Sn_Ga with added H near the a-HfO₂/a-InGa₃Zn₂O₈ interface, a-InGa₃Zn₂O₈ side of interface 1, d = 2.6 Å by HSE06 hybrid DFT (remark: one site in one model; includes a wider rearrangement of the stack; not checked against measurements) => Eb (positive if bound) vs. interstitial H 4.9 Å into amorphous InGa₃Zn₂O₈, EF at the valence band maximum of amorphous InGa₃Zn₂O₈ 0.38 eV, binding energy versus interstitial H 4.9 Å into amorphous InGa₃Zn₂O₈, positive if bound, n-type limit with EF at the a-InGa₃Zn₂O₈ CBM 0.38 eV